| formula | symmetry | theory | electron m* at 21° relative to [101] [m_0] | electron m* at 11° relative to [10$\bar{1}$] [m_0] | conduction-band effective mass along b [m_0] |
|---|---|---|---|---|---|
| TcHg$_2$O$_2$F$_4$ | C2/m, #12 | r2SCAN+rVV10 | 0.58 | 3.4 | 5.8 |